Simulation summary

[r²SCAN] ordered In0.2Al0.8P0.8As0.2(100) surface in #44, 7.9 Å thick layer: CBM depth below vacuum = 4.14 eV
[HSE03] SrSnH6 in R-3: optical transition energy (median) = 6.550 eV
[HSE12s] MgAg8Sn2 in C2/m, (110) surface, 7.9 Å film: D(E) averaged from about 0.2 eV below to about 0.2 eV above E_F = 0.360 states/eV per atom
[r²SCAN] LaNi6Ge4 in #187, neutral missing Ge atom (10-fold site), supercell of 33 atoms: D(E) averaged from about 0.4 eV below to about 0.4 eV above E_F = 0.597 states/eV per atom
[optB88-vdW] Ta2WMo2Si3 in #15, neutral antisite W on the Ta sublattice, 32-atom simulation cell, with respect to the elemental phases (remark: doubtful: it includes the strain energy of another functional's geometry): E_f = 0.63 eV
[PET-OMat-S (machine-learned potential)] WTaMoRu5 in #8: B_0 = 263 GPa
[HSEsol] MgV4GaC2(11-20) surface in #187, 4.4 Å thick layer: electron work function = 3.87 eV
[HSE12+SOC] CsPdCl3(110) surface in #72, 8.3 Å thick layer (remark: doubtful: it includes the strain energy of another functional's geometry): specific surface energy = 0.13 J/m2
[r²SCAN+D4] ordered MgSe0.5Te0.5(110) surface in #122, 17.5 Å thick layer: specific surface energy = 0.52 J/m2
[DFT-LDA] Ta2Nb4CN5(100) surface in #12, 11.3 Å thick layer (remark: doubtful: it includes the strain energy of another functional's geometry): specific surface energy = 2.97 J/m2
[HSE] MgPtCuIn(110) surface in #216, 11.2 Å thick layer: calculated E_gap = 0.00 eV
[HSE] Ni4ZnO5 in C2/m, (100) surface, 4.3 Å film (remark: not the ground state): net magnetization = 0.40 Bohr magnetons per atom
[HSE] Ga3AlN2As2 in Cm, (010) surface, 5.3 Å film: ionisation energy = 5.47 eV
[r²SCAN] SnSi5C6 in #115, substitutional Sb impurity at the Sn site, sublattice concentration 1/4: cell parameter a = 3.153 angstrom, unit cell dimension c = 13.47 angstrom, ⟨d⟩ from the doped site to its 4 NNs = 2.096 angstrom, atomic volume change ΔΩ/Ω_0 = -0.093 %
[HSE] FeCo6Ga5(010) surface in #65, 12.1 Å thick layer (remark: doubtful: the cells may be in different spin or electronic states, so their differences needn't come from the stated change): electron work function = 4.32 eV
[rVV10] Ca2PbI6 in #162, neutral H interstitial, 27-atom simulation cell, with respect to the elemental phases: E_f = 2.02 eV